Simulation summary

Compound & Symmetry & System & Functional & Result \\
\hline
La4Sn2O & I4/mmm & (100) surface, 12.1 Å film & r2SCAN+D3(BJ)-ATM & work function Φ 2.81 eV \\
(100)-oriented Pd7In surface & No. 139 & 5.9 Å thick layer & HSE06 & theoretical bandgap 0.00 eV \\
(010)-oriented YHOS surface & No. 11 & 9.7 Å thick layer & SCAN+rVV10 & ionization potential (IP) 5.15 eV \\
LiNiSO4F & P-1 & - & r²SCAN & largest atomic spin magnetic moment 1.731 μB \\